Computed values

DD-PBE0 on HSE06 geometries gives Mg on Hf's site next to Zr on Hf's site in monoclinic HfO2 in P21/c (charge -1, spin 1/2, about C1 symmetry, nucleus: Zr with 7 O at 1.97 to 2.32 Å, part of the defect, 4.33 Å from the atom with the most spin) (remark: this charge is never the stable one; the isotropic part lacks core polarization) a ⁹¹Zr anisotropic hyperfine coupling constant b (A∥ = a + 2b) of -0.17 MHz.
HSE06 on r²SCAN geometries predicts that an O atom (bonded to 2 In and 1 Ga; 2.97 Å from the defect) at interstitial H (charge -1; as H on metal; nearest metals Zn at 1.7 Å, In at 1.9 Å, In at 2.2 Å, In at 2.8 Å and In at 3.2 Å) in amorphous In-Ga-Zn-O (In:Ga:Zn = 3:1:2) (remark: such values missed their lab check; a learned potential made the glass; usually not the lowest form at this charge) has a ¹⁷O quadrupolar coupling constant C_Q of 4.27 MHz.
LAK on r²SCAN geometries gives the O atom (of those within 4 Å) whose 1s level changes most at an O vacancy holding one H (charge +1) in amorphous In-Ga-Zn-O (In:Ga:Zn = 5:1:3) (remark: such values missed their lab check; a learned potential made the glass; some sites aren't minima in HSE06; some sites include a lasting rearrangement of the glass) an absolute value of C_Q(¹⁷O), averaged over 18 sites of 3.14 MHz, a minimum magnitude of the ¹⁷O quadrupolar coupling constant C_Q over 18 sites of 1.24 MHz, a max abs(C_Q) of ¹⁷O over 18 sites of 5.31 MHz, a 1σ scatter of absolute ¹⁷O C_Q values over 18 sites of 1.21 MHz and a mean absolute ¹⁷O NQCC (C_Q) for the 4 sites with a first coordination shell of 3 In and 1 Zn of 2.04 MHz.
PBEsol on HSE06 geometries predicts that a Sc-on-Y substitution in cubic yttrium(III) oxide in Ia3̄, No. 206 (charge +1, spin 1/2, on the Y site with 6 O at a mean 2.28 Å, about C1 symmetry, nucleus: O with 4 Y at 2.23 to 2.35 Å, 2.98 Å from the atom with the most spin) has an a_iso(¹⁷O) of -2.09 MHz, an anisotropic ¹⁷O hyperfine coupling constant b (A∥ = a + 2b) of -7.58 MHz, a ¹⁷O NQCC of -0.89 MHz and an atomic spin population (Voronoi partitioning) of 0.050 electrons.
r²SCAN+rVV10 predicts that antipolar orthorhombic (Pbca) HfO₂ co-doped with 3.12 cat.% Mg and 3.12 cat.% Mo (stress-free, one quasi-random Hf30MgMoO64 cell) (remark: not checked against measurements) has an energy relative to the polar orthorhombic Pca2_1 phase of -19.3 meV per formula unit.
transition-state theory with Eckart tunneling on PBE0-D3(BJ)//ωB97X-D3(BJ) predicts that the homogeneous gas reaction Si(CH₃)₄ + SiF₂ → CH₃Si(CH₃)₂SiF₂CH₃ (bond insertion) (remark: the same calculation in ωB97M-V missed its lab check on rates; may be far slower at low pressure) has a log₁₀ of the rate coefficient in cm³ molecule⁻¹ s⁻¹ at 100 °C in the high-pressure limit of -31.0, a log₁₀ of the rate coefficient in cm³ molecule⁻¹ s⁻¹ at 200 °C in the high-pressure limit of -27.5, a log₁₀ of the rate coefficient in cm³ molecule⁻¹ s⁻¹ at 300 °C in the high-pressure limit of -25.2 and a log₁₀ of the rate coefficient in cm³ molecule⁻¹ s⁻¹ at 400 °C in the high-pressure limit of -23.6.
rev-vdW-DF2 gives Ir(acac)3* ⟶ Ir(acac)2* + acac* over Ir(211) at a precoverage of 5.5 CH₃ nm⁻² (1.82 nm² cell, acac: acetylacetonate) an Ir-O separation at the saddle point for the dissociating bond of 2.42 Å, a rigid-slab imaginary frequency at the first-order saddle point, given as a positive number of 139 cm-1, a Q_ads^TS (Bader, net) of -0.75 e and a ΔE_ZPE‡ for the forward reaction of -0.10 eV.
PBEsol on HSE06 geometries gives the Mg–Ti complex (Mg_In–Ti_In) in bixbyite indium sesquioxide in Ia3̄, No. 206 (charge +1, spin 1/2, on the In site with 6 O at a mean 2.18 Å and the In site with 6 O at a mean 2.19 Å, about C1 symmetry, nucleus: In with 6 O at 2.10 to 2.48 Å, 4.6 Å from the atom with the most spin) (remark: a lower, rearranged state exists) an e²Qq/h of ¹¹⁵In of -128 MHz and an atomic spin population (Voronoi partitioning) of 0.004 electrons.